Calculated properties

- monoclinic Fe$_{2}$Co$_{8}$Ni (#12): r²SCAN net moment 1.91 μB/atom
- monoclinic Ca$_{2}$Mn(BO$_{3}$)$_{2}$ (#12): r²SCAN+U net moment 0.00 μB/atom